When Ru2ZnGe in Fm-3m is calculated with r²SCAN, the mean atoms-in-molecules (AIM) charge on Ru is -0.39 e, the mean atoms-in-molecules (AIM) charge on Zn is 0.47 e and the mean atoms-in-molecules (AIM) charge on Ge is 0.32 e.